Computed values

With GLLB-SC, we obtain for Mo1 Se2 Te2 W1 in P3m1, trigonal (+3% biaxial strain in the (0001) plane) a calculated E_gap of 0.46 eV.